| formula | case | functional | remark | shortest Zr–Te distance d_min [angstrom] |
|---|---|---|---|---|
| Zr adatom on free-standing O-doped 1H-MoTe2 monolayer (one upper-face Te replaced by O) | at its deepest site | r2SCAN+rVV10 | at its deepest site the atom has taken the place of one Mo, which it pushed off | 2.76 |